Simulation summary

V(acac)3(s), molecular crystal, space group P21/c | rev-vdW-DF2 (remark: this method missed its lab check on differences between like compounds; probably too high, as the crystal has no thermal expansion or disorder; the crystal's vibrations may need more k-points) | S_gas − S_solid at 298 K and 1 bar: 273 J/(mol K)
solid Pd(C12H28NP2Te2)2 (C12H28NP2Te2 has SMILES CC(C)P(=[Te])(N=P([Te-])(C(C)C)C(C)C)C(C)C), P-1 molecular crystal with 1 formula unit in the primitive unit cell | rev-vdW-DF2 (remark: this method missed its lab check on differences between like compounds; probably too high, as the crystal has no thermal expansion or disorder; a very soft mode may overstate the entropy and pressure) | S_gas − S_solid at 298 K and 1 bar: 291 J/(mol K)